Computed values

Within r2SCAN+rVV10, Li2SrCaH6 (P4/mmm) is found to have a calculated density of 2.42 g/cm³ and an energy relative to competing phases of 22 meV/atom. Within r2SCAN, BaCu3O4 (Cmmm) is found to have a calculated density of 5.45 g/cm³, an energy relative to competing phases of -5 meV/atom and an atomization energy per atom of 4.44 eV per atom. CsKRh2Te4 (R-3m) was studied in r2SCAN, where its calculated density equals 6.23 g/cm³ and its atomization energy per atom equals 3.41 eV per atom. Within PBEsol, RhO(OH) (Pmn21) is found to have a calculated density of 6.98 g/cm³. Within r2SCAN, K2MnTiSe4 (I-4) is found to have a calculated density of 3.35 g/cm³ and an atomization energy per atom of 3.75 eV per atom. Within r2SCAN, Na4AgSn4 (I4_1/a) is found to have a calculated density of 4.75 g/cm³, an energy relative to competing phases of 38 meV/atom, an atomization energy per atom of 2.44 eV per atom and a DOS(E_F) of 0.36 per eV per atom. KBaCuMn2S4 (Cmme) was studied in r2SCAN, where its calculated density equals 3.95 g/cm³, its energy relative to competing phases equals 59 meV/atom and its atomization energy per atom equals 4.11 eV per atom. VCo5Pt2 (Pmmn) was studied in r2SCAN, where its calculated density equals 12.50 g/cm³, its energy relative to competing phases equals 28 meV/atom, its atomization energy per atom equals 5.16 eV per atom and its DOS(E_F) equals 0.45 per eV per atom.